First-principles data

We ran r²SCAN on amorphous arsenic-selenium-sulfur (7 at.% As, 22 at.% Se and 71 at.% S) (remark: a learned potential made the glass) and found that its zero-frequency dielectric constant is 5.73.
We ran r²SCAN on amorphous Si55B45 oxynitride with 10% N (remark: a learned potential made the glass) and found that its zero-frequency dielectric constant is 3.99.
When amorphous Si71B13Al8Y8 oxide is calculated with r²SCAN (remark: a learned potential made the glass), the zero-frequency dielectric constant is 4.66.
When amorphous Hf27.1Sc11.3Al2O29.7N29.7 is calculated with r²SCAN (remark: a learned potential made the glass), the zero-frequency dielectric constant is 23.7.